First-principles data

MgZnO₂, Pmc2₁ phase, with 6.25% of Mg replaced by Ga (1.3 × 10^21 cm^-3), ordered alloy, neutral dopants in a periodic supercell, undoped r2SCAN lattice parameters, without SOC; LAK on r2SCAN geometries (remark: the same calculation in HSE06 missed its lab check); optical effective mass along a (undoped host with as many electrons in rigid bands): 0.496 m_e; optical effective mass along b (undoped host with as many electrons in rigid bands): 0.514 m_e; optical effective mass along c (undoped host with as many electrons in rigid bands): 0.505 m_e
GaN(0001)–Al₂O₃ interface structure, N atom (bonded to 4 Ga at 1.90 to 1.95 Å; 3.2 Å from the defect's centre; 1.7 Å into the GaN from the interface at the Ga face (0001) of GaN) at an N vacancy with added O (charge +1; 1.5 Å into the GaN from the interface at the Ga face (0001) of GaN) in a stack; HSE06 ΔSCF (remark: atoms' shifts narrowly missed their lab check; one small model of the interface; the glass has partly ordered); core-level N 1s binding-energy shift (relative to the same atom without the defect): 0.52 eV